Simulation summary

## HgCd2S3 (Cc)
HSE06 with spin–orbit coupling results
Seebeck coefficient S of the undoped material in its most conductive direction at 900 K: -520 μV/K
undoped Seebeck coefficient along the second-best conducting direction at 900 K: -531 μV/K
Seebeck coeff. (intrinsic, 3rd most conductive direction, 900 K): -537 μV/K